Simulation summary

## a free-standing (001) film of 6 cation layers cut from polar orthorhombic (Pca21) HfO2, polar axis c, 1×2 cell, with 2 × (OH⁻ added on the positive face and H⁺ added on the negative face), doped with 1 La for Hf and 1 interstitial H per 52 Å² cell, dopants in the outermost cation layer at the polarization's positive face
r²SCAN+rVV10 results
remark: not checked against measurements; includes a lasting rearrangement of the host
⟨ECoN⟩ of La: 5.2
average La bond length: 2.418 angstrom
average net Bader charge per La atom: 2.17 e
distance between the closest pair of La and H atoms: 3.24 angstrom
mean per-bond change in bond vector at large distances from the dopants: 0.01 angstrom

## isolated slab with 6 metal-atom layers built from bulk ferroelectric Pca21 Hf0.5Zr0.5O2 in the (001) orientation, polar axis c, Hf and Zr in alternate planes, 1×2 cell, with 2 × (OH⁻ added on the positive face and H⁺ added on the negative face), doped with 1 La for Hf and 1 interstitial H per 53 Å² cell, dopants in the outermost cation layer at the polarization's negative face
r²SCAN+rVV10 results
remark: not checked against measurements
⟨ECoN⟩ of La: 5.0
average La bond length: 2.379 angstrom
average net Bader charge per La atom: 2.19 e
distance between the closest pair of La and H atoms: 3.39 angstrom
mean per-bond change in bond vector at large distances from the dopants: 0.01 angstrom